Calculated properties

According to HSE06, V_O–2H complex near the interface of a-SiO2 on a-InGaZnO4 (within non-crystalline SiO2, 1.6 Å from interface no. 1) (remark: one site in one model; includes a wider rearrangement of the stack; its depth differs with its charge; not checked against measurements) has a −ΔE for the capture of 2 free H atoms, with q = +2 before and after capture of 5.75 eV and a binding energy of 2 H relative to free atoms (positive = bound), with the Fermi level at the conduction band minimum of amorphous InGaZnO4 of 5.75 eV.